Simulation summary

formula; symmetry; method; lowest optical phonon at the zone centre (negative if imaginary) [cm⁻¹]
Pt2CoFe; Pmmm; EAM (force field); 70.43
Pt2TiS2Se4; Cm; PET-MAD-S 1.6+D3(BJ) (machine-learned potential); 67.06
PbAl2CaSi; P3m1; PET-OMAD-S (machine-learned potential); 65.39
Ga4InP5; R3m; MACE-MPA-0 (machine-learned potential); 48.64
WGeSi; Ibam; MACE-MPA-0 (machine-learned potential); 113.5
InSbSeTe2; R3m; PBE+D3(BJ); 43.59
In2PAs; I-42d; PBEsol; 54.96
YCaAsS; P4/mmm; PBEsol; 107.3
AlSc4N5; C2/m; PBEsol; 205.3
InGa4As3Sb2; Cm; PET-OMAD-S (machine-learned potential); 46.36
vanadyl arsenate; Pmn21; MACE-MPA-0+D3(BJ) (machine-learned potential); 60.59
AlInS3; R-3; SevenNet-0 (machine-learned potential); 44.21